{"compound": "ordered BiSbS1.5Te1.5", "space_group": "Pm", "method": "HSE06+D3", "mean distance from Bi to its 6 nearest neighbours [Å]": 2.969}
{"compound": "Ni2Si", "space_group": "I4/mmm", "method": "PET-OMat-S (machine-learned potential)", "remark": "doubtful", "elastic constant C44 [GPa]": 70.10, "Poisson's ratio (Hill average)": 0.379, "longitudinal speed of sound in a polycrystal [km/s]": 6.198, "transverse speed of sound in a polycrystal [km/s]": 2.739, "elastic Debye temperature [K]": 397.1}
{"compound": "Ag2Ba4O", "space_group": "P21/m", "system": "(1 0 0) surface, d_slab = 14.6 Å", "method": "BEEF-vdW", "remark": "doubtful: it includes the strain energy of another functional's geometry", "surface energy [J/m2]": 0.5}
{"compound": "Zn5Ni2La", "system": "thin (010)-oriented layer, around 7 Å in thickness, indices relative to the ordered structure's axes, outermost Zn exchanged for Cd", "method": "SCAN+rVV10", "work function [eV]": 3.9}
{"compound": "Al2NiNb", "space_group": "P4/mmm", "system": "(1 1 0) surface, d_slab = 4.0 Å", "method": "r²SCAN", "surface energy [J/m2]": 1.9}
{"compound": "Zr2Cu3AgSi4", "space_group": "C222", "method": "PET-OMAD-S (machine-learned potential)", "shear modulus (Hill average) [GPa]": 57.06, "Young's modulus (Hill average) [GPa]": 150.9, "highest zone-centre vibration of the computed cell [cm⁻¹]": 524.5, "energy of mixing from ZrCu2Si2 and ZrAg2Si2 in the I4/mmm structure [meV/atom]": 18.64, "Poisson's ratio (Hill average)": 0.323, "longitudinal speed of sound in a polycrystal [km/s]": 5.700}
{"compound": "CaBaAsF", "space_group": "P4/nmm", "system": "(1 0 1) surface, d_slab = 8.4 Å", "method": "HSE06", "remark": "doubtful: the cells may differ in a second way, such as a distortion that only some of them made, so their differences needn't come from the stated change", "theoretical band gap [eV]": 2.0}
{"compound": "NbZr2HfN4", "space_group": "P4/mmm", "system": "(1 1 0) surface, d_slab = 6.7 Å", "method": "HSE06", "density of states within about 0.2 eV of the Fermi level [states/eV per atom]": 0.289}
{"compound": "MgHg4S4Te", "space_group": "I-4m2", "method": "MS1", "theoretical band gap [eV]": 0.0}
{"compound": "Sn4ZnPd3La2", "space_group": "C222", "system": "Sb_{Sn} defect (site 1 of 3), 1/12 substitution", "method": "HSE06", "substitution energy [eV]": 0.0}
{"compound": "ScPt6Al", "space_group": "P4/mmm", "system": "Ga substituting for Pt (next to 4 Al and 8 Pt), 1 in 24", "method": "HSE06", "density of states within about 0.4 eV of the Fermi level [states/eV per atom]": 0.352}
{"compound": "CuNiTi4", "space_group": "P4/mmm", "method": "EAM (force field)", "remark": "doubtful: it relaxed to a cell whose proportions differ from the given one's by over 8%", "shear modulus (Hill average) [GPa]": 37.14, "Young's modulus (Hill average) [GPa]": 100.5, "elastic constant C11 [GPa]": 128.6, "elastic constant C12 [GPa]": 104.2, "elastic constant C13 [GPa]": 108.3, "elastic constant C33 [GPa]": 131.4}
{"compound": "Ag2O3", "space_group": "Fdd2", "method": "HSE06", "theoretical widest gap near the Fermi level [eV]": 1.759, "theoretical gap between filled and empty levels [eV]": 1.759}
{"compound": "Ta6RhPt5", "space_group": "Immm", "system": "(001) surface, 17.8 Å film", "method": "r2SCAN+SOC", "remark": "doubtful: it includes the strain energy of another functional's geometry", "surface energy [J/m2]": 2.8}
{"compound": "Ta2Nb10Sn3As", "space_group": "Pmmm", "system": "Pb substituting for Sn (next to 10 Nb and 2 Ta), 1 in 6", "method": "optB88-vdW", "remark": "doubtful: it includes the strain energy of another functional's geometry", "substitution energy [eV]": 1.0}
{"compound": "ordered YSc1.5In0.5N3", "space_group": "Pmm2", "system": "Sc_{i}^{0} defect, 24 atoms per supercell, pure elements as reference", "method": "HSE06", "remark": "doubtful: it includes the strain energy of another functional's geometry", "defect formation energy [eV]": 4.9}